DFT results

Crystal	Symmetry	Functional	Electron density-of-states effective mass [mₑ]	Conduction-band effective DOS at 300 K [cm^-3]	Splitting between the lowest and second-lowest conduction bands [eV]	Hole effective mass [mₑ]	mdh* [mₑ]	Effective density of states at the valence band edge at 300 K [cm^-3]
NaSbO2	C2/c	DFT-r2SCAN	0.45	7.6e+18	1.59	1.3	2.3	8.5e+19